First-principles data

Formula & Method & Result \\
\hline
vacancy on a fourfold site neighboring Mg in Y2O3 for Δμ(O) = −4.5 eV & VASP (PBEsol, Makov-Payne) & relaxation energy E_rel of the first electron 0.866 eV; optical depth of the first trapped electron 2.24 eV; BE 1.39 eV \\
vacancy on a fourfold site neighboring Y in HfO2 for Δμ(O) = −4.5 eV & VASP (PBEsol, Makov-Payne) & relaxation energy E_rel of the first electron 1.04 eV; optical depth of the first trapped electron 2.70 eV \\
fourfold vacancy in ZrO2 at Δμ(O) = −1.7 eV & HSE06 & relaxation energy E_rel of the first electron 1.18 eV; optical depth of the first trapped electron 3.24 eV; correlation energy (U) 0.373 eV; BE 0.000 eV \\